OH adsorbed on AlN(10-10) carrying a single NH2 on every top-layer Al and a single H on every top-layer N, not dissociated, surface concentration 1.08E14 cm-2 / RPBE-D3//r2SCAN+rVV10 (remark: not checked against measurements) / adsorption energy E_ads (negative = exothermic): -1.07 eV